Simulation summary

an O vacancy near the interface of SiO2 on Si(001) (model 2), 5.0 Å into the amorphous SiO2 from interface 1, total charge 0, reaction: Si-Si + H2O → Si-OH + H-Si
functional: RPBE
remark: one path at one site in one model; may include a change elsewhere in the stack; not checked against measurements
activation barrier in the forward direction: 1.47 eV
reverse barrier: 2.58 eV
ΔE = E_final − E_initial: -1.11 eV

regular O atom near the interface of amorphous Al2O3 on ZnO(11-20), 0.5 Å into the amorphous Al2O3 from interface 1, total charge +1, reaction: O-H → H on another O, sought towards the channel's middle
functional: HSE06
remark: one path at one site in one model; not checked against measurements
activation barrier in the forward direction: 0.42 eV
reverse barrier: 0.09 eV
ΔE = E_final − E_initial: 0.33 eV

trivalent germanium defect bonded to three oxygen atoms near the boundary between nitrided GeO2 and (001) germanium, 5.1 Å into the amorphous GeO2 from interface 1, total charge 0, reaction: Ge• + H2 → Ge-H + H
functional: HSE06
remark: one path at one site in one model; a doubtful saddle; no saddle lies above both ends; not checked against measurements
activation barrier in the forward direction: 0.94 eV

ordinary oxygen site in the vicinity of the interface of amorphous HfO2 on amorphous InGaZnO4, 2.7 Å into the amorphous InGaZnO4 from interface 1, total charge +1, reaction: O-H → H on another O, sought towards the channel's middle
functional: HISS
remark: one path at one site in one model; may include a change elsewhere in the stack; not checked against measurements
activation barrier in the forward direction: 0.71 eV
reverse barrier: 0.38 eV
ΔE = E_final − E_initial: 0.33 eV

an O vacancy near the interface of amorphous SiO2 on amorphous InGaZnO4 (model 2), 1.8 Å into the amorphous SiO2 from interface 1, total charge 0, reaction: Si-Si + a free H atom → Si• + H-Si, or a bridge of H
functional: r2SCAN
remark: one path at one site in one model; may include a change elsewhere in the stack; not checked against measurements
activation barrier in the forward direction: 0.06 eV
reverse barrier: 2.60 eV
ΔE = E_final − E_initial: -2.54 eV

regular Si-O bond near the interface of monoclinic HfO2(001) on amorphous SiO2, 0.6 Å into the amorphous SiO2 from interface 1, total charge 0, reaction: Si-O + H2O → Si-OH + H-O
functional: r²SCAN+rVV10
remark: one path at one site in one model; the bonds that change differ from those named; not checked against measurements
activation barrier in the forward direction: 1.40 eV
reverse barrier: 1.38 eV
ΔE = E_final − E_initial: 0.03 eV

N dangling bond bonded to two Si and one Ga, close to the interface of Si3N4 on polar Al0.25Ga0.75N faces, 1.1 Å into the amorphous Si3N4 from interface 1, the metal face, (0001), of Al0.25Ga0.75N against Si3N4, total charge 0, reaction: N• + H2 → N-H + H
functional: r2SCAN
remark: one path at one site in one model; the released atom ends up bonded, not free; more than one step, with one saddle converged; not checked against measurements
activation barrier in the forward direction: 0.18 eV
reverse barrier: 1.88 eV

S vacancy near the interface of amorphous HfO2 on monolayer WS2, 1.5 Å into the monolayer WS2 from interface 1, total charge 0, reaction: the S vacancy + H2 → 2 H on its cations
functional: HISS
remark: one path at one site in one model; a lower spin state wasn't relaxed; not checked against measurements
activation barrier in the forward direction: 0.58 eV
reverse barrier: 1.28 eV

a Si dangling bond (backed by three Si) near the interface of Al2O3 on Si(001), 0.5 Å into the Si from interface 2, the lower (001) face of Si against Al2O3, total charge 0, reaction: Si• + H2 → Si-H + H
functional: r²SCAN+rVV10
remark: one path at one site in one model; the released atom ends up bonded, not free; the same calculation in HSE06 missed its lab check
activation barrier in the forward direction: 0.97 eV
reverse barrier: 0.91 eV
ΔE = E_final − E_initial: 0.06 eV

threefold-coordinated Si atom (O_3≡Si•) near the interface of SiO2 on polar 4H-SiC faces, 4.6 Å into the amorphous SiO2 from interface 1, the Si face, (0001), of 4H-SiC against SiO2, total charge 0, reaction: Si-H + H′2 → Si-H′ + HH′
functional: RPBE
remark: one path at one site in one model; the same calculation in HSE06 missed its lab check
activation barrier in the forward direction: 2.81 eV
reverse barrier: 2.77 eV
ΔE = E_final − E_initial: 0.04 eV

O vacancy near the amorphous HfO2/amorphous InGaZn4O7 interface, 0.9 Å into the amorphous InGaZn4O7 from interface 2, total charge 0, reaction: the O vacancy + H2 → 2 H on its cations
functional: r2SCAN
remark: one path at one site in one model; more than one step, with one saddle converged; not checked against measurements
activation barrier in the forward direction: 0.37 eV
reverse barrier: 0.73 eV

dangling bond on an N atom bonded to three Ga, near SiO2/polar-GaN interfaces, 0.9 Å into the GaN from interface 2, the N face, (000-1), of GaN against SiO2, total charge 0, reaction: N• + H2 → N-H + H
functional: LC-ωPBE
remark: one path at one site in one model; a higher saddle may be missing; not checked against measurements
activation barrier in the forward direction: 1.11 eV
reverse barrier: 1.67 eV

dangling bond on an N atom bonded to three Ga, near Si3N4/polar-GaN interfaces, 0.8 Å into the GaN from interface 2, the N face, (000-1), of GaN against Si3N4, total charge 0, reaction: N• + H2 → N-H + H
functional: LC-ωPBE
remark: one path at one site in one model; the released atom ends up bonded, not free; the reactants have a lower arrangement; not checked against measurements
activation barrier in the forward direction: 0.19 eV

an O vacancy near the interface of amorphous Al2O3 on amorphous In3GaZn2O8, 0.4 Å into the amorphous Al2O3 from interface 2, total charge +2, reaction: H in the O vacancy + H on a nearby anion → the vacancy + H2
functional: r2SCAN
remark: one path at one site in one model; not checked against measurements
activation barrier in the forward direction: 0.78 eV
reverse barrier: 0.29 eV
ΔE = E_final − E_initial: 0.49 eV

threefold-coordinated Si atom bonded to two N and one O, close to the Si2N2O/Si(001) interface, 3.4 Å into the amorphous Si2N2O from interface 2, total charge 0, reaction: Si-H + H′2 → Si-H′ + HH′
functional: r2SCAN
remark: one path at one site in one model; not checked against measurements
activation barrier in the forward direction: 2.34 eV
reverse barrier: 2.34 eV
ΔE = E_final − E_initial: 0.00 eV

O vacancy near the amorphous Al2O3/amorphous InGaZn4O7 interface, 5.1 Å into the amorphous Al2O3 from interface 2, total charge +1, reaction: H in the O vacancy → the vacancy + H on a nearby anion
functional: HISS
remark: one path at one site in one model; may include a change elsewhere in the stack; not checked against measurements
activation barrier in the forward direction: 2.78 eV
reverse barrier: 1.08 eV
ΔE = E_final − E_initial: 1.70 eV

O vacancy near the amorphous HfO2/amorphous In3GaZn2O8 interface, 0.0 Å into the amorphous HfO2 from interface 2, total charge +1, reaction: H in the O vacancy → the vacancy + H on a nearby anion
functional: HSE06
remark: one path at one site in one model; the reactants have a lower arrangement; not checked against measurements
activation barrier in the forward direction: 1.32 eV

a regular Hf-O bond near the interface of amorphous HfO2 on amorphous In2O3, 2.0 Å into the amorphous HfO2 from interface 1, total charge 0, reaction: Hf-O + H2 → Hf-H + H-O
functional: HSE06
remark: one path at one site in one model; an end point may not be fully relaxed; more than one step, with one saddle converged; not checked against measurements
activation barrier in the forward direction: 1.15 eV

a Si dangling bond (backed by two O and one Si) near the interface of SiO2 on Si0.75Ge0.25(110) strained to Si, 1.4 Å into the amorphous SiO2 from interface 1, total charge 0, reaction: Si• + H2O → Si-OH + H
functional: HISS
remark: one path at one site in one model; the released atom ends up bonded, not free; an end point may not be fully relaxed; more than one step, with one saddle converged; the path dips below its start; not checked against measurements
activation barrier in the forward direction: 0.59 eV

a Si dangling bond (backed by two Si and one O) near the interface of HfSiO4 on Si(001), 0.6 Å into the Si from interface 2, the lower (001) face of Si against HfSiO4, total charge 0, reaction: Si• + H2 → Si-H + H
functional: r²SCAN+rVV10
remark: one path at one site in one model; the released atom ends up bonded, not free; the same calculation in HSE06 missed its lab check
activation barrier in the forward direction: 0.74 eV
reverse barrier: 1.09 eV
ΔE = E_final − E_initial: -0.34 eV

DB_Si (Ge2O back-bond configuration) near the Si0.75Ge0.25(001)/SiO2/HfO2 interface (Si0.75Ge0.25 at the in-plane lattice constant of Si), 0.4 Å into the Si0.75Ge0.25 from interface 4, the lower (001) face of Si0.75Ge0.25 against SiO2, total charge 0, reaction: Si-F + H2O → Si-OH + HF
functional: r2SCAN
remark: one path at one site in one model; not checked against measurements
activation barrier in the forward direction: 2.50 eV
reverse barrier: 0.41 eV
ΔE = E_final − E_initial: 2.09 eV

an S vacancy near the interface of h-BN on monolayer MoS2, 1.5 Å into the monolayer MoS2 from interface 1, total charge +1, reaction: H in the S vacancy → the vacancy + H on a nearby anion
functional: HSE06+D3(BJ)
remark: one path at one site in one model; may include a change elsewhere in the stack; not checked against measurements
activation barrier in the forward direction: 1.74 eV
reverse barrier: 1.20 eV
ΔE = E_final − E_initial: 0.54 eV

regular network Ga-O bond near the interface of a-InGa3Zn2O8 with an a-HfO2 overlayer, 2.2 Å into the amorphous InGa3Zn2O8 from interface 1, total charge 0, reaction: Ga-O + H2 → Ga-H + H-O
functional: r2SCAN
remark: one path at one site in one model; the bonds that change differ from those named; not checked against measurements
activation barrier in the forward direction: 1.38 eV
reverse barrier: 1.40 eV
ΔE = E_final − E_initial: -0.03 eV

regular Al-O bond near the interface of Al2O3 on Ge(001), 0.9 Å into the amorphous Al2O3 from interface 1, the upper (001) face of Ge against Al2O3, total charge 0, reaction: Al-O + H2 → Al-H + H-O
functional: HISS
remark: one path at one site in one model; not checked against measurements
activation barrier in the forward direction: 2.24 eV
reverse barrier: 0.10 eV
ΔE = E_final − E_initial: 2.14 eV